Simulation summary

InGaSe2 (space group R3m), sheet, 1 layer / PBE0@PBE (remark: doubtful) / EA 3.66 eV